Simulation summary

Crystal & Space group & Case & Theory & Result \\
\hline
LuSbAs & C2, #5 & uniaxial strain ∥ [010]: +1.5% & PET-OMat-S (machine-learned potential) & energy relative to the unstrained cell 2.210 meV/atom; uniaxial stress, positive in tension 1.934 GPa \\
NiPtFe & P3m1, #156 & - & PET-OMat-S (machine-learned potential) & elastic constant C44 68.60 GPa; Poisson's ratio (Hill average) 0.311; longitudinal speed of sound in a polycrystal 4.834 km/s; transverse speed of sound in a polycrystal 2.534 km/s; elastic Debye temperature 358.4 K \\
VTaO5 & P2_1/m, #11 & - & GGA-PBE & hole mass (harmonic mean over directions) 2.363 m_e \\
NiCuPtCo & P4mm, #99 & - & EAM (force field) & lowest optical phonon at the zone centre (negative if imaginary) 104.7 cm⁻¹ \\
SnHfO4 & Cmmm, #65 & +1% biaxial strain parallel to (001) & GW (G0W0 from PBE) & calculated smallest direct gap 3.822 eV \\
CuYTe2 & P3m1, #156 & -1.2% biaxial strain parallel to (10-10) & DFT-LDA & energy relative to the unstrained cell 2.592 meV/atom; mean in-plane stress, positive in tension -1.313 GPa \\
IrPdNi2Ge4 & Pm & - & DFT-LDA & formation energy -0.4 eV per atom \\
BiSrO2Cl & Cmcm, #63 & - & PET-MAD-S 1.6 (machine-learned potential) & lowest optical phonon at the zone centre (negative if imaginary) 80.32 cm⁻¹ \\